DFT results

unsupported 2-cation-layer (001) slab cleaved from ferroelectric o-ZrO₂ (Pca21), polar along c, each face carrying 2 H₂O per 27 Å² cell, with 1 H⁺ fewer on the positive face and 1 more on the negative face
functional: r2SCAN+rVV10
remark: not checked against measurements; sensitive to the arrangement of H; the k-mesh can miss a band edge
ionization energy I at the face with positive polarization charge: 6.12 eV
IP on the negative side of the polarization: 5.76 eV
electron affinity of the positive polar surface: 1.69 eV
electron affinity χ of the negatively poled surface: 1.32 eV
calculated band gap Eg (counting any surface states): 4.43 eV

free-standing (111) slab of monoclinic (P21/c) HfO₂ with 5 cation layers, 1 × (O → 2 F) per face per cell, cell area 49 Å²
functional: one-shot HSE06 on r2SCAN+rVV10 orbitals and geometries
remark: not checked against measurements; the k-mesh can miss a band edge
average ionization potential of the two surfaces: 8.66 eV
E_vac − E_CBM averaged over both faces: 2.85 eV
calculated band gap Eg (counting any surface states): 5.80 eV